{"compound": "AgInTe2", "space_group": "I-42d", "system": "+0.75% uniaxial strain along [110]", "method": "DD-RSH-CAM", "theoretical E_g [eV]": 1.08, "lab value": "unstrained AgInTe2 (chalcopyrite, I-42d): band gap = 0.96 eV"}